Simulation summary

compound & case & functional & remark & result \\
\hline
amorphous Si3N4 with 4.3 NH2 and 4.3 NH per nm² & etch step (*N)3Si(NH2) + HF(g) → (*N)2SiF(NH2) + *NH (HF breaking the Si-N back bond), at the Si that starts bonded to N at 1.73, N at 1.73, N at 1.79 and N at 1.79 Å, whose 1.79 Å bond breaks, 1.16 nm² cell & HSE06-D3(BJ)//r2SCAN+rVV10 & r2SCAN+rVV10 missed its lab check on barriers; a higher saddle may lie on the way; its edge-sharing tetrahedra may be unusually reactive; one patch of a glass that a learned potential made; one site of one small amorphous model; the surface is metastable, as it has a lower form & energy barrier from the adsorbed reactants to the transition state 1.02 eV; TS energy relative to isolated reactants 0.08 eV \\
clean InAs(110) surface & reaction H2Se(g) → SeH* + H* (dissociative adsorption; SeH goes to the In atom and H to the As atom) at two bonded surface atoms (bare In and bare As), A = 1.57 nm² per surface cell & HSE06-D3(BJ)//r2SCAN+rVV10 & r2SCAN+rVV10 missed its lab check on barriers & activation barrier from the adsorbed state 0.84 eV; E$_{TS}$ relative to separated reactants -0.12 eV; reverse activation barrier E$_{a}$(rev) 1.08 eV \\
hydroxylated α-Al2O3(0001), with 15.3 bridging OH per nm² & reaction O-H* + O-SiH(NMe2)2* → (O)2SiH(NMe2)* + HNMe2 (later ligand exchange; following O-H* + SiH(NMe2)3 → O-SiH(NMe2)2* + HNMe2; the grafted Si is bonded to one O of the surface), 1.37 nm² cell & RPBE//r2SCAN+rVV10 & r2SCAN+rVV10 missed its lab check on barriers; a higher saddle may lie on the way; a lower path may exist & activation energy 0.97 eV \\
(010) surface of fluorinated β-Ga$_{2}$O$_{3}$, 11.6 F atoms/nm² & ligand transfer F* + AlCl(CH3)2 → Cl* + AlF(CH3)2, which hands Cl to a top Ga atom (originally bonded to 3 F and 2 O), surface area of 1.37 nm² per cell & RPBE//r2SCAN+rVV10 & r2SCAN+rVV10 missed its lab check on barriers; a higher saddle may lie on the way; a lower path may exist; the surface is metastable, as it has a lower form & intrinsic activation energy (relative to the adsorbed reactant) 0.41 eV; transition state energy with respect to the separated reactants -0.34 eV; transition-state energy relative to the adsorbed products 0.43 eV \\
H-terminated 3C-SiC(001)-(2×1) & reaction H* + H* → H2(g) (recombinative desorption) at the two atoms of one dimer (Si-H and Si-H), A = 1.52 nm² per surface cell & RPBE//r2SCAN+rVV10 & r2SCAN+rVV10 missed its lab check on barriers; a higher saddle may lie on the way; other bonds change too & activation energy 3.32 eV; energy barrier of the reverse surface reaction, from adsorbed products 0.54 eV \\
(110) facet of MgF$_{2}$ & ligand transfer F* + SnCl4 → Cl* + SnFCl3, which hands Cl to a top Mg atom (originally bonded to 5 F), surface area of 1.58 nm² per cell & HSE06-D3(BJ)//r2SCAN+rVV10 & r2SCAN+rVV10 missed its lab check on barriers; a higher saddle may lie on the way; a lower path may exist; the saddle may be that of another motion & intrinsic activation energy (relative to the adsorbed reactant) 0.65 eV; transition state energy with respect to the separated reactants -0.64 eV; transition-state energy relative to the adsorbed products 0.25 eV \\
Si(100)-(2×1), with one H on each dimer atom & reaction Si-H* + Cu(hfac)2 → Si-Cu(hfac)* + Hhfac (ligand exchange on a hydrogen-ended surface), 1.18 nm² cell & HSE06-D3(BJ)//r2SCAN+rVV10 & not checked against measurements; crowded by its periodic images & activation barrier from the adsorbed state 1.36 eV; E$_{TS}$ relative to separated reactants 0.55 eV; energy barrier of the reverse surface reaction, from adsorbed products 0.69 eV \\
otherwise H-covered diamond(110) & reaction SiH3* → SiH2* + H* (decomposition of an adsorbed fragment; the group's H moves to a surface C atom that is bonded to its site) at two bonded surface atoms (C-SiH3 and bare C), in-plane supercell area of 1.07 nm² & rev-vdW-DF2//r2SCAN+rVV10 & r2SCAN+rVV10 missed its lab check on barriers; the reference surface relaxed to a lower form & activation energy 0.88 eV; reverse activation barrier E$_{a}$,r 1.05 eV \\
α-cristobalite SiO$_{2}$(101) with single silanols (one OH per surface Si) at 4.9 per nm² & reaction O-SiH2(NEt2)* + O3 → O-SiH2(NEtCHMe-OOOH)* (oxidant's insertion; following O-H* + SiH2(NEt2)2 → O-SiH2(NEt2)* + HNEt2; the grafted Si is bonded to one O of the surface), A = 1.63 nm² per surface cell & r2SCAN+rVV10 & not checked against measurements; one determinant describes ozone poorly; other bonds change too & activation barrier relative to an intermediate 0.21 eV; E$_{TS}$ relative to separated reactants -0.35 eV; reverse activation barrier E$_{a}$(rev) 1.85 eV \\
a-Ta$_{2}$O$_{5}$, surface OH number density = 4.7 per nm² & etch step *Ta + *OH + HCl(g) → *Ta-Cl + H2O(g) (HCl turning OH into H2O), surface area of 1.27 nm² per cell & HSE06-D3(BJ)//r2SCAN+rVV10 & not checked against measurements; a barrierless path may exist; a higher saddle may lie on the way; one patch of a glass that a learned potential made; the saddle covers only a later part of the step; the surface is metastable, as it has a lower form & forward activation energy, relative to the initial state (IS) 0.37 eV; transition state energy with respect to the separated reactants -0.51 eV \\
adsorbate-free Cu(111) & reaction AlCl3 → AlCl2* + Cl* (dissociative adsorption), A = 0.88 nm² per surface cell & r2SCAN+rVV10 & this method missed its lab check on barriers; the saddle covers only part of the step & activation barrier from the adsorbed state 0.18 eV; E$_{TS}$ relative to separated reactants -1.44 eV; reverse activation barrier E$_{a}$(rev) 0.11 eV \\
bare ZrN(100) & etch step *NH2 + *NH → *N + NH3(g) (NH3 forming from NH2 and a neighbouring NH; once the site has reacted with 3 HCl), 1.36 nm² cell & r2SCAN+rVV10 & not checked against measurements; a higher saddle may lie on the way; its electronic state is in doubt; the initial surface may have a lower form; the saddle covers only a later part of the step & activation energy 0.53 eV; E$_{a}$,overall (largest rise from any state to a later one, incl. desorption) 1.38 eV \\
amorphous Zr2Al2O7 & reaction Zr-O + NH3 → Zr-NH2 + H-O of one molecule with one Zr-O bond, at one 2.02 Å bond picked as typical, with the attacked Zr bonded to 7 O, and the leaving O to 1 Al and 2 Zr at angles of 106° and 121° to the bond & r2SCAN+rVV10 & barely checked against measurements; a learned potential made the glass; other bonds change too; probably about 0.2 eV too low, to judge by coupled cluster on molecules; the search is unsure in glasses with a metal; includes the molecule's move from another atom, where it may react more easily; the attacked bond doesn't fully break & activation barrier ΔE‡ referenced to the molecule's most stable precursor state at the bond 0.42 eV \\
amorphous phase of AlN & reaction Al-N + H2S → Al-SH + H-N of one molecule with one Al-N bond, for the bond with the lowest-energy transition state found & rev-vdW-DF2 on r2SCAN+rVV10 geometries & barely checked against measurements; a learned potential made the glass; probably about 0.2 eV too low, to judge by coupled cluster on molecules; the search is unsure in glasses with a metal; the molecule may have easier ways to react; the attacked bond doesn't fully break & activation barrier ΔE‡ referenced to the molecule's most stable precursor state at the bond 0.59 eV \\
clean InP(001) (2×4) surface reconstructed with mixed dimers & reaction NH3(g) → NH2* + H* (dissociative adsorption; NH2 goes to the In atom and H to the P atom) at the two atoms of one dimer (bare In and bare P), in-plane supercell area of 2.77 nm² & rev-vdW-DF2//r2SCAN+rVV10 & r2SCAN+rVV10 missed its lab check on barriers & E$_{a}$ (from the adsorbed state) 1.35 eV; TS energy relative to isolated reactants 0.61 eV; reverse activation barrier E$_{a}$,r 0.62 eV \\
H/Ge(110) at a coverage of one H on every top-layer Ge atom & etch step (*Ge)(*GeH)2GeCl + HCl(g) → (*GeH)2GeCl2 + *GeH (HCl breaking the Ge-Ge back bond), simulation cell of 1.36 nm² & r2SCAN+rVV10 & this method missed its lab check on barriers & energy barrier from the adsorbed reactants to the transition state 1.94 eV; TS energy relative to isolated reactants 1.71 eV; backward barrier 1.81 eV \\